DFT results

| Compound | Space group | Case | Method | Remark | Result |
|---|---|---|---|---|---|
| Cd2SnSiP4 | I-4 | electrons | r2SCAN + SOC | - | (PF/τ)_max (300 K) 10 ×10¹⁰ W/(m K² s); (PF/τ)_max (600 K) 34 ×10¹⁰ W/(m K² s); (PF/τ)_max (900 K) 60 ×10¹⁰ W/(m K² s) |
| antiperovskite Sm3AlC | - | - | r2SCAN + SOC | The undoped crystal's own electrons and holes change the coefficient by 10 μV/K or more up to 10²⁰ per cm³ at 300 K, up to 10²¹ at 600 K and up to 10²¹ at 900 K, and the second set's often at heavier doping and lower temperature too. Those values hang on the overlap, and on giving electrons and holes the same relaxation time. r2SCAN can close a real gap | Seebeck coefficient at zero doping and T = 300 K 11 μV K⁻¹; Seebeck coefficient at zero doping and T = 600 K 16 μV K⁻¹; Seebeck coefficient at zero doping and T = 900 K 16 μV K⁻¹ |
| InSe2 | C2/m | - | r2SCAN + SOC | The undoped crystal's own electrons and holes change the coefficient by 10 μV/K or more up to 10¹⁸ per cm³ at 600 K and up to 10¹⁹ at 900 K, and the second set's often at heavier doping and lower temperature too. Those values, of which some even have their sign reversed, hang on the gap, and on giving electrons and holes the same relaxation time. r2SCAN usually makes a gap too narrow. HSE06 gives these bands a gap of 0.87 eV | undoped Seebeck coefficient along the third-best conducting direction at room temperature -649 μV K⁻¹; undoped Seebeck coefficient along the third-best conducting direction at 600 K -380 μV K⁻¹; undoped Seebeck coefficient along the third-best conducting direction at 900 K -291 μV K⁻¹ |
| TiTa2O6 | P4_2/mnm | - | r2SCAN+U | - | E_f -3.1 eV atom⁻¹ |
| TlCr3S5 | C2/m | - | r²SCAN | - | rms displacement u_rms of S along [100] at T = 298 K 0.086 angstrom; square root of the b-axis mean-square displacement of S at 298 K 0.077 angstrom; rms thermal displacement of S atoms parallel to c at 298 K 0.083 angstrom |
| Ag2Zn3F8 | C2/m | conduction electrons | r2SCAN + SOC | - | thermoelectric power (TEP) at 900 K with doping of 1e+18 per cubic centimetre -547 μV K⁻¹; thermoelectric power (TEP) at 900 K with doping of 1e+19 per cubic centimetre -350 μV K⁻¹; thermoelectric power (TEP) at 900 K with doping of 1e+20 per cubic centimetre -166 μV K⁻¹ |
| Ag6SbAsS6 | R3 | conduction electrons | r2SCAN + SOC | - | thermoelectric power (TEP) at 600 K with doping of 1e+18 per cubic centimetre -599 μV K⁻¹; thermoelectric power (TEP) at 600 K with doping of 1e+19 per cubic centimetre -402 μV K⁻¹; thermoelectric power (TEP) at 600 K with doping of 1e+20 per cubic centimetre -217 μV K⁻¹; thermoelectric power (TEP) at 600 K with doping of 1e+21 per cubic centimetre -80 μV K⁻¹ |
| ZrP2O7 | Pnnm | p-type conduction | r2SCAN + SOC | - | thermoelectric power (TEP) at room temperature with doping of 1e+18 per cubic centimetre 650 μV K⁻¹; thermoelectric power (TEP) at room temperature with doping of 1e+19 per cubic centimetre 453 μV K⁻¹; thermoelectric power (TEP) at room temperature with doping of 1e+20 per cubic centimetre 262 μV K⁻¹; thermoelectric power (TEP) at room temperature with doping of 1e+21 per cubic centimetre 109 μV K⁻¹ |
| HfSnTe4 | Cmc21 | - | r2SCAN and r2SCAN+rVV10 | - | static dielectric constant ε_0 16 |
| CdZnTe2 | R3m | holes | r2SCAN + SOC | - | peak τ-scaled power factor σS²/τ at room temperature under the constraint abs(S) ≥ 100 μV K⁻¹ 4.9 ×10¹⁰ W/(m K² s) |
| Mg(NO3)2·2H2O | P2_1/c | p-type conduction | r2SCAN + SOC | The holes are so heavy that they may hop rather than move in bands, which the calculation assumes | thermoelectric power (TEP) at 900 K with doping of 1e+18 per cubic centimetre 870 μV K⁻¹; thermoelectric power (TEP) at 900 K with doping of 1e+19 per cubic centimetre 671 μV K⁻¹; thermoelectric power (TEP) at 900 K with doping of 1e+20 per cubic centimetre 473 μV K⁻¹; thermoelectric power (TEP) at 900 K with doping of 1e+21 per cubic centimetre 273 μV K⁻¹ |
| S-phase MgCuAl2 | - | - | r²SCAN | - | vibrational Helmholtz energy A_vib at 50 K 40 meV/atom; vibrational Helmholtz energy A_vib at 100 K 38 meV/atom; vibrational Helmholtz energy A_vib at 200 K 25 meV/atom; vibrational Helmholtz energy A_vib at 298 K 1 meV/atom; vibrational Helmholtz energy A_vib at 600 K -112 meV/atom; vibrational Helmholtz energy A_vib at 1000 K -320 meV/atom |
| MgInGaSe4 | I-4 | - | r2SCAN+rVV10 and r2SCAN | - | max. longitudinal piezo coefficient e 0.21 C m⁻²; maximum longitudinal piezoelectric coefficient d_33* 3.8 pC/N; maximum piezoelectric strain constant in shear 9.3 pC/N; absolute value of the hydrostatic piezoelectric charge coefficient 0.0 pC/N; longitudinal piezoelectric g constant maximised over direction 47.3 mV m/N; (k_t²)_max 0.7 % |
| ordered BaTe0.5Se2.5 | Cm | - | r2SCAN+rVV10 and r2SCAN | signs depend on the cell's orientation | piezoelectric strain tensor component d11 -1.5 pC/N; piezoelectric strain tensor component d12 0.2 pC/N; piezoelectric strain tensor component d13 1.5 pC/N; piezoelectric strain tensor component d15 3.7 pC/N; piezoelectric strain tensor component d24 -6.5 pC/N; piezoelectric strain tensor component d26 -0.1 pC/N |
| BaHgS2 | Pmc2_1 | - | r2SCAN+rVV10 and r2SCAN | - | position of the strongest infrared absorption band 163 cm^-1; IR intensity of the most intense mode 336 km/mol; summed IR intensity ΣI_IR 1283 km/mol; max. polar LO freq. 363 cm^-1 |
| YFe4Al8 | I4/mmm | - | GGA-PBEsol | - | minority-spin electron-phonon coupling constant λ 0.41; minority-spin transport electron-phonon coupling constant 0.35 |
| Tl3VSe4 | I-43m | - | r2SCAN+rVV10 and r2SCAN | - | elastic constant C11 52.5 GPa; elastic constant C12 15.5 GPa; elastic constant C44 5.0 GPa |
| CsTbCdSe3 | Cmcm | absolute temperature 600 K | r2SCAN+rVV10 | - | median group velocity of heat-carrying phonons along the direction of lowest thermal conductivity 0.84 km/s; median lifetime of heat-carrying phonons along the direction of lowest thermal conductivity 6.1 ps |
| BaAl2O4 | Ama2 | - | r²SCAN | signs depend on the cell's orientation | piezoelectric strain tensor component d15 -6.3 pC/N; piezoelectric strain tensor component d24 -0.4 pC/N; piezoelectric strain tensor component d31 5.6 pC/N; piezoelectric strain tensor component d32 0.6 pC/N; piezoelectric strain tensor component d33 -6.8 pC/N |
| SnGeVO6 | P4_2nm | absolute temperature 600 K | r2SCAN+U | - | wavenumber below which modes carry 50% of the heat in a polycrystal with 100 nm grains 115 cm^-1; wavenumber below which modes carry 90% of the heat in a polycrystal with 100 nm grains 298 cm^-1 |
| triclinic ZnMoO4 | - | p-type conduction | HSE06 + SOC | The holes are so heavy that they may hop rather than move in bands, which the calculation assumes | thermoelectric power (TEP) at 900 K with doping of 1e+18 per cubic centimetre 827 μV K⁻¹; thermoelectric power (TEP) at 900 K with doping of 1e+19 per cubic centimetre 628 μV K⁻¹; thermoelectric power (TEP) at 900 K with doping of 1e+20 per cubic centimetre 430 μV K⁻¹; thermoelectric power (TEP) at 900 K with doping of 1e+21 per cubic centimetre 233 μV K⁻¹ |
| Ca2YAgS4 | P2/m | - | r²SCAN | without LO-TO splitting | highest optical phonon frequency at Γ 296 cm^-1 |
| FeAsSe | P2_1 | - | r²SCAN | - | nonpolar reference energy per atom above the polar state 343 meV/atom |
| RhSeF | P3m1 | absolute temperature 600 K | r2SCAN+rVV10 | - | median mean free path of heat-carrying phonons 18 nm; median group velocity of heat-carrying phonons 2.8 km/s; τ_median of heat-conducting phonons 5.5 ps |